Simulation summary

| crystal | space group | case | method | remark | result |
|---|---|---|---|---|---|
| fcc chromium(II) hydride | - | - | SevenNet-l3i5 (machine-learned potential) | not the ground state | mean atomic volume 6 Å³/atom |
| tetragonal Bi3TiAl2O9 | P4/mmm | - | DFT (PBEsol) | doubtful | near-Fermi-level density of states (DOS, window half-width ≈ 0.4 eV) 0.181 states/eV per atom |
| trigonal YScAlN3 | P3m1 | - | PET-OMAD-S (machine-learned potential) | - | bulk modulus B 196 GPa |
| orthorhombic K2FeNiF6 | Pbam | - | PBE+U | - | mean atomic volume 14 Å³/atom |
| 3R-tungsten disulphide | R3m | -1.2% biaxial strain in the (0001) plane | GFN1-xTB (tight binding) | - | electron band mass 0.78 m₀ |
| trigonal Ti2NbCN2 | P-3m1 | - | optB88-vdW | doubtful: the k-mesh, or the interpolation on it, may be too coarse | near-Fermi-level density of states (DOS, window half-width ≈ 0.2 eV) 0.368 states/eV per atom |
| monoclinic K2PbSnO3 | C2 | +2% biaxial strain in the (001) plane, other dimensions held | DFT (PBEsol) | - | calculated band gap 1.3 eV |
| CuPt-ordered AlGaAs2 | R3m | - | PET-OMat-S (machine-learned potential) | - | energy per atom referenced to the P-4m2 atomic arrangement -0.586 meV atom⁻¹ |